DFT (PBEsol) predicts that PtRu2W (Amm2, no. 38) has a N(E) within ~0.2 eV of EF of 0.778 states/eV per atom.
TM gives Mg6MnAs2 (P-62m) a N(E) within ~0.2 eV of EF of 0.527 states/eV per atom, a spin polarization around the Fermi energy of -56.60 % and a largest local spin magnetic moment μ_spin of 3.610 μB.
TPSS predicts that AgSc2 (I4/mmm, no. 139) has a N(E) within ~0.2 eV of EF of 1.892 states/eV per atom and an average Fermi velocity of 1.956 10⁵ m/s.
DFT (PBEsol) gives NTi6Y2 (P-3m1, no. 164) (under 3 GPa) a N(E) within ~0.2 eV of EF of 1.104 states/eV per atom.
HSE12s gives Cu3Pt5 (Cmmm, no. 65) a N(E) within ~0.2 eV of EF of 0.575 states/eV per atom, a shear modulus (VRH average) of 60.59 GPa, a Young's modulus E in the Hill approximation of 165.7 GPa, a Poisson's ratio νH in the Hill approximation of 0.367, a polycrystalline longitudinal sound velocity of 4.091 km s⁻¹ and a vt (polycrystal) of 1.875 km s⁻¹.
DFT (PBEsol) predicts that BMn2 (I4/mcm, no. 140) ((001) plane strained biaxially by +1.5%) has a N(E) within ~0.2 eV of EF of 0.800 states/eV per atom, an energy relative to the unstrained structure of 7.030 meV/atom and a mean in-plane stress (negative in compression) of 8.940 GPa.
BEEF-vdW predicts that Cu3Ti (Pmmn) has a N(E) within ~0.2 eV of EF of 0.731 states/eV per atom.
r2SCAN meta-GGA gives Mo3Ti (Fm-3m, no. 225) (under 5 GPa) a N(E) within ~0.2 eV of EF of 0.760 states/eV per atom and an average Fermi velocity of 5.927 10⁵ m/s.
DFT-LDA predicts that Pd2W3 (I4/mmm, no. 139) ((110) plane strained biaxially by +1%) has a N(E) within ~0.2 eV of EF of 0.768 states/eV per atom.
r2SCAN meta-GGA gives CoCuTi (I4mm, no. 107) ((001) plane strained biaxially by +2.4%) a N(E) within ~0.2 eV of EF of 0.689 states/eV per atom, an average Fermi velocity of 2.381 10⁵ m/s, a spin polarization around the Fermi energy of -49.77 %, a largest local spin magnetic moment μ_spin of 1.307 μB, an energy relative to the unstrained structure of 10.89 meV/atom and a mean in-plane stress (negative in compression) of 5.672 GPa.
optPBE-vdW gives C2Nb3 (Cmcm, no. 63) a N(E) within ~0.2 eV of EF of 0.403 states/eV per atom.
DFT-LDA predicts that Pd5SiV (P4/mmm, no. 123) has a N(E) within ~0.2 eV of EF of 0.791 states/eV per atom, a spin polarization around the Fermi energy of 85.53 % and a largest local spin magnetic moment μ_spin of 1.292 μB.
TPSS predicts that AlB2 (P6/mmm) (+2.4% shear strain between [11-20] and [1-100]) has a N(E) within ~0.2 eV of EF of 0.123 states/eV per atom.
DFT-LDA gives OsTa5 (P4/mmm, no. 123) a N(E) within ~0.2 eV of EF of 0.705 states/eV per atom.
r2SCAN meta-GGA gives V5Mo3 (P4/mmm) (+2.4% uniaxial strain along [001]) a N(E) within ~0.2 eV of EF of 1.065 states/eV per atom, an energy relative to the unstrained structure of 5.647 meV/atom and a uniaxial stress (tension positive) of 5.518 GPa.
DFT (PBEsol) gives MnNiSi4 (P4/mmm, no. 123) (remark: doubtful) a N(E) within ~0.2 eV of EF of 0.496 states/eV per atom.
r²SCAN+SOC gives Si2Zr (P6_222, no. 180) a N(E) within ~0.2 eV of EF of 0.403 states/eV per atom.
r2SCAN meta-GGA predicts that Ni3Ti2V (R-3m, no. 166) (-2% uniaxial strain parallel to [1-100]) has a N(E) within ~0.2 eV of EF of 1.241 states/eV per atom, an energy relative to the unstrained structure of 3.960 meV/atom and a uniaxial stress (tension positive) of -5.014 GPa.
WC gives RbKHgSb (P63mc) a N(E) within ~0.2 eV of EF of 0.490 states/eV per atom.
DFT (PBEsol) predicts that Ni2ReRh5 (I4/mmm, no. 139) (under 4 GPa) has a N(E) within ~0.2 eV of EF of 1.199 states/eV per atom, a spin polarization around the Fermi energy of -8.07 % and a largest local spin magnetic moment μ_spin of 0.198 μB.
r2SCAN meta-GGA predicts that CuRu2Zr3 (Cmmm, no. 65) (lattice parameters set to Zr3Fe2Cu values) has a N(E) within ~0.2 eV of EF of 0.575 states/eV per atom.
DFT (PBEsol) predicts that CNb2 (P-3m1, no. 164) (lattice parameters set to CV2 values) has a N(E) within ~0.2 eV of EF of 0.501 states/eV per atom and an average Fermi velocity of 5.244 10⁵ m/s.
DFT (PBEsol) predicts that Mn2MoNiO6 (R3, no. 146) (remark: doubtful) has a N(E) within ~0.2 eV of EF of 0.541 states/eV per atom, a spin polarization around the Fermi energy of -12.56 % and a largest local spin magnetic moment μ_spin of 3.573 μB.
DFT-LDA gives Ag2Mo3NbW2 (Pmm2, no. 25) (under 3 GPa) a N(E) within ~0.2 eV of EF of 0.945 states/eV per atom.